AlRbFr₂Cl₆ (space group Fm3̄m, no. 225)
functional: r2SCAN+rVV10
zz component of the Fr electric-field-gradient tensor in its principal axis system: 0.00 ×10²¹ V/m²
zz component of the Rb electric-field-gradient tensor in its principal axis system: 0.00 ×10²¹ V/m²
zz component of the Al electric-field-gradient tensor in its principal axis system: 0.00 ×10²¹ V/m²
zz component of the Cl electric-field-gradient tensor in its principal axis system: 9.82 ×10²¹ V/m²
η_Q(Cl): 0.00
modulus of the chlorine nuclear quadrupole coupling e²Qq/h: 19.4 MHz

V6Cr5Rh (space group Immm)
functional: r2SCAN
zz component of the Rh electric-field-gradient tensor in its principal axis system: 1.65 ×10²¹ V/m²
η_Q(Rh): 0.09